rSCAN predicts that SnGeSi$_4$ [I$\bar{4}$m2, No. 119] (1/1 SL) has a hole conductivity effective mass (directional harmonic mean) of 0.164 m_e, a polycrystalline shear modulus in the Voigt-Reuss-Hill approximation of 55.94 GPa, an E$_{Hill}$ of 136.3 GPa, a maximum phonon frequency at Γ (simulation cell) of 464.8 cm-1, an isotropic Poisson ratio (VRH) of 0.218 and a hardness (Vickers, empirical estimate) of 8.448 GPa.